Calculated properties

Within DFT (r2SCAN), tetragonal molybdenum nickel boride is found to have a formation energy of -0.4 eV atom⁻¹. Within DFT-PBE, Y4UIr in P4/mcc is found to have a largest atom-resolved magnetic moment of 2.66 Bohr magnetons, a net magnetization of 0.00 T, a magnitude of the spin polarization at the Fermi level of 0.0 % and an energy by which FM order is favored over the best competing order of -12 meV per magnetic atom.